Simulation summary

With ωB97M-V/SMD//B3LYP-D4, we obtain for the reaction in water from reactants Si(NH2)3(NHCH3) and H3PO4 to products CH3(NH2) and Si(NH2)3(OP(O)(OH)2) (undissociated molecules at 1 mol/L in pure water, no explicit solvent) (remark: checked against only a few measurements) a ΔG_rxn at 25 °C of -91.6 kJ/mol and a ΔE_elec of reaction of -108.1 kJ/mol.
Calculations on Ge(OH)3(OGe(OH)3) + H2O → 2 Ge(OH)4 in water (undissociated molecules at 1 mol/L in pure water, no explicit solvent) with r²SCAN-D4/SMD//B3LYP-D4 (remark: checked against only a few measurements) yield a ΔG_rxn at 25 °C of -7.9 kJ/mol.